DFT results

- Ba2InNbO6 in P4/mmm: r2SCAN me* 0.50 mₑ
- triclinic C9H8N4O2S in P-1: r2SCAN+rVV10 shifted to the HSE06 gap long-wavelength index of refraction 1.87, electronic part of the relative permittivity (εel) 3.49, refractive index n (λ = 589 nm) 1.93, long-wavelength Δn 0.319, birefringence at 589 nm 0.369, direct-transition absorption onset at α = 1 × 10⁴ cm⁻¹ 2.70 eV
- tetragonal LaPd4As3 in P4/mmm: r2SCAN Drude plasma frequency 4.35 eV, root-mean-square Fermi velocity 5.26 ×10⁵ m/s, figure of merit ρ0λ 14.2 ×10⁻¹⁶ Ω m², lowest Drude plasma frequency 3.69 eV, Drude plasma energy (maximum over directions) 4.65 eV, electrical resistivity times electron mean free path (ρ·λ) for transport along the best axis 12.4 ×10⁻¹⁶ Ω m²
- orthorhombic ordered RaTe0.25Se0.75 in Pmmm: r2SCAN+rVV10 shifted to the HSE06 gap long-wavelength index of refraction 2.20, electronic part of the relative permittivity (εel) 4.85, refractive index n (λ = 589 nm) 2.34, long-wavelength Δn 0.001, birefringence at 589 nm 0.003, Abbe number 9.8
- Yb2In3Ga in P3m1: r2SCAN electric field gradient (EFG) Vzz at gallium nuclei 1.91 ×10²¹ V/m², asymmetry parameter η of the Ga EFG tensor 0.00, magnitude of the Ga quadrupole coupling constant 7.88 MHz, highest zero-field quadrupole resonance frequency of the Ga nuclei 3.94 MHz
- Cs2Se2S in Cmc21: r2SCAN+rVV10 shifted to the HSE06 gap RI at 589 nm (along a) 2.56, nb(589 nm) 2.04, refractive index for 589 nm light polarised parallel to the c-axis 2.29
- orthorhombic Sr5GeSb2 in Pnma: r2SCAN+rVV10 shifted to the HSE06 gap computed absorption onset relative to the band gap 0.20 eV, direct-transition absorption onset at α = 10 × 10⁴ cm⁻¹ 1.49 eV, α at 589 nm (direct transitions only) 27 per μm, η_max of an ideal 0.5 μm thick solar cell (direct transitions only) 24.7 %
- orthorhombic Hf3Nb3Al2 in Pmmm: r2SCAN K0 136 GPa
- TaWRh6 in P4/mmm: r2SCAN Re εr at 633 nm wavelength 9.9, ε″(633 nm) 44
- Ba3SrAs3 in P213: r2SCAN+rVV10 ΔEf -1.3 eV per atom
- triclinic Li2PbPaBr8 in P-1: r2SCAN+rVV10 energy above the ground-state hull 44 meV/atom, cohesion energy 3.60 eV per atom, density 4.73 g/cm³, heat of formation with spin-orbit effects included -1.483 eV per atom
- CsCu2F5 in P21/c: r2SCAN shifted to the HSE06 gap long-wavelength index of refraction 1.56, electronic part of the relative permittivity (εel) 2.43, refractive index n (λ = 589 nm) 1.58, long-wavelength Δn 0.097, birefringence at 589 nm 0.112, Abbe number 37